First-principles data

Hf4RhCu (space group Cmmm) by PBEsol -> atomic volume 18 Å³/atom
Nb3Co3Cu4 (space group P3m1) by r2SCAN -> calculated band-gap energy 0.0 eV
UO2Br (space group Cmcm), +2.4% uniaxial strain along [100], other dimensions held by HSE06+D3(BJ) -> magnetization M 0.2 μ_B/atom
K9NTe3 (space group Pm-3m) by PET-MAD-S 1.6 (machine-learned potential) -> K0 17 GPa
MnNiSi (space group P63/mmc), at 1.5 GPa by LDA -> atomic volume 11 Å³/atom
Ti2NbGe2 (space group P4/mbm) by rev-vdW-DF2 (remark: doubtful: it includes the strain energy of another functional's geometry) -> E_form -0.6 eV/atom
LiCd2InSe4 (space group I-42m) by PBE0 -> calculated band-gap energy 2.7 eV
HfFeBC (space group P4/nmm) by PET-OMat-S (machine-learned potential) (remark: not the ground state) -> atomic volume 11 Å³/atom
Cu2ZnSiSSe3 (space group Cc) by HSE06 -> E_form -0.6 eV/atom
Sr3Al2O6 (space group R-3c) by MACE-MPA-0 (machine-learned potential) -> K0 67 GPa
NiAuSn8 (space group C222) by PBEsol -> calculated band-gap energy 0.0 eV
Sc2IrCoGa4 (space group Amm2) by PBEsol -> density of states within about 0.2 eV of the Fermi energy 0.685 states/eV per atom
C2HgN2S2 (space group Cmce) by mBEEF -> calculated band-gap energy 2.0 eV
Ru4Ni5Pt (space group Amm2) by HSE06 (remark: doubtful: it includes the strain energy of another functional's geometry) -> E_form 0.2 eV/atom
thortveitite-type Sc2Ge2O7 (space group C2/m), at 12 GPa by mBJ -> median photon energy of the optical transitions 10.78 eV
In5GaP3Sb3 (space group P3m1), +1.2% uniaxial strain along [0001] by r2SCAN -> atomic volume 29 Å³/atom